GaN(10-10), with one NH2 on each top Ga and one H on each top N, C atom (in C6H6N; bonded to H and 2 C; one of 5 alike) of the adsorbed product of the step NH2* + aniline → NHPh* + NH3, coverage 1.01 per nm² / PBEsol ΔSCF on r²SCAN+rVV10 geometries (remark: its lab check passed, but had no case like this; the product may have lower forms) / core-level C 1s binding energy (from the vacuum level of the adsorbate-free surface, calibrated to one measured line): 288.22 eV
the gas-phase dissociative electron attachment e⁻ + ReO3(OH) → ReO3 + OH⁻ / PBE0-D3(BJ)//ωB97X-D3(BJ) (remark: not checked against measurements) / thermochemical threshold energy at 0 K: 2.99 eV
the reaction TaF5(g) + 13/4 SiH3N(CH3)2(g) → TaSi2(s) + 5/4 SiF4(g) + 13/4 CH3NCH2(g) + 13/2 H2(g) / RPBE//rev-vdW-DF2 (remark: this method missed its lab check, putting depositions too far uphill) / electronic reaction energy: 1.98 eV / reaction free energy with each gas at 1 bar (200 °C): -2.44 eV / reaction free energy with each gas at 1 bar (300 °C): -3.20 eV / reaction free energy with each gas at 1 bar (400 °C): -3.98 eV
HfF4(100), reaction Hf* + 4 F* + 2 Sn(acac)2(g) → Hf vacancy + HfF2(acac)2(g) + 2 SnF(acac)(g) at a top Hf atom (originally bonded to 6 F), 1.52 nm² cell / r²SCAN+rVV10 (remark: this method missed its lab check on which materials etch) / overall reaction energy per atom removed: 2.61 eV
gaseous SnCl3(NEtMe) / PBE0-D3(BJ) / shortest Sn-Cl distance (centre to ligand): 2.302 Å / longest Sn-Cl distance (centre to ligand): 2.322 Å / Sn-N distance (centre to ligand): 2.005 Å / intrinsic atomic orbital charge on the central Sn: 1.33 e / Bader charge on the central Sn: 2.08 e
ClF3 adsorbate on the (0001) surface of α-quartz SiO2 with a geminal silanol coverage of 9.7 per nm², coverage 0.70 per nm², intact / HSE06-D3//r²SCAN+rVV10 (remark: the same calculation in r2SCAN+rVV10 missed its lab check) / adsorption energy (negative if bound): -0.36 eV
layered hexagonal Al0.67Sc0.33N with Hf donors on 18.8% of the cation sublattice and compensating metal-site vacancies on 6.25% of it, flat layers imposed, stress-free, one quasi-random Al20Sc16Hf9N48 cell / r²SCAN+rVV10 (remark: the same calculation in HSE06 missed its lab check) / calculated band gap (counting any defect levels): 1.68 eV
elemental silicon (Si) [#227], Co interstitial at the Lomer dislocation, Burgers vector 1/2⟨110⟩, line along ⟨110⟩, glide plane (001), core structure: 5/7 ring, one defect per 15.4 Å of line / r²SCAN (remark: this method missed its lab check; the crystal between the cell's cores is strongly sheared) / binding energy to the dislocation (positive if they attract, charge +1): 0.30 eV / binding energy to the dislocation (positive if they attract, charge 0): 0.58 eV
SiC [F-43m], in shear on (111) along [11-2], other stresses relaxed / RPBE / true shear stress (at 42% shear strain): 27.8 GPa / true shear stress (at 45.5% shear strain): 27.9 GPa / true shear stress (at 49% shear strain): 27.3 GPa
TaF5 on fluorinated α-Al2O3(0001) with 15.3 bridging F/nm², coverage 0.73 per nm², intact / r²SCAN+rVV10 / deformation energy of the surface: 0.05 eV / deformation energy of the adsorbate: 0.12 eV / interaction energy of the deformed adsorbate and surface: -0.54 eV / nonlocal dispersion term of the adsorption energy: -0.27 eV / zero-point energy change on adsorption: 0.02 eV / highest harmonic wavenumber of the adsorbate: 741 cm-1
CCHCHCHCHC(ads) → CHCHCHC(ads) + CHC(ads) on C54-phase TiSi2(111) with Si termination / harmonic transition-state theory on optB88-vdW//rev-vdW-DF2 (remark: the same calculation in rev-vdW-DF2 missed its lab check on barriers; the surface itself rearranges; the barrier may be far too high, as the path may not begin at the reactant's lowest pose) / log10 of the backward rate constant in s⁻¹ (300 °C, per site at unit coverages): 6.4
nitrogen substituting for oxygen in amorphous Ga2O3, at an O site originally bonded to Ga at 1.81 Å, Ga at 1.87 Å, Ga at 1.92 Å, Fermi level at the conduction band minimum, against ½N2 and ½O2 / HSE (remark: a learned potential made the glass; not checked against measurements, and a related check on crystals missed; one site in one model) / formation energy (charge +1): 6.56 eV / formation energy (charge -1): 3.13 eV
reduced-density amorphous InGaZnO4 (ρ = 5.24 g cm⁻³), In atom (bonded to 5 O at 2.06 to 2.26 Å), defect-free, quenched sample 2 / r²SCAN (remark: such values missed their lab check, which had only other elements; a learned potential made the glass) / quadrupole coupling C_Q of ¹¹⁵In: 227 MHz / field-gradient asymmetry η: 0.56
reaction MoH2Cp2* → MoH2(cyclo[CCHCHCHCH])(Cp)* + H* on Mo(110) precovered with 1.1 (Cp) per nm², 1.75 nm² cell / rev-vdW-DF2 (remark: this method missed its lab check on clean surfaces' barriers; it may split as it lands) / activation barrier from the adsorbed reactant: 0.95 eV
amorphous TiO2 with 4.1 OH per nm², bis(ethylcyclopentadienyl)ruthenium adsorbed on a full inhibitor layer of acetic acid (bound by AcOH + OH* → C2H3O2* + H2O; 4.1 per nm²), 1.46 nm² cell, gas at 10 Pa / transition-state theory on optB88-vdW//r²SCAN+rVV10 (remark: not checked against measurements; one patch of a glass that a learned potential made; with estimated vibrations) / log10 of the equilibrium fractional coverage by the intact molecule, ignoring reactions (250 °C): -3.0
coincidence interface of Rh(111) with bcc Ta(110), matched at 6:5 surface cells, rotated by 19.5°, Ta strained by -0.4% and -2.4% / r²SCAN (remark: this method missed its lab check; an idealized interface) / work of adhesion: 5.40 J/m²